When W substituting for Cu at the Σ5 (310)[001] symmetric tilt grain boundary in θ-CuAl2 (most stable site, one solute atom per 0.91 nm²) is calculated with r2SCAN, the r_min(W–Al) measured from the solute is 2.51 Å, the r_min(W–Cu) measured from the solute is 2.75 Å and the volume of the Voronoi polyhedron around the W solute is 14.5 Å³.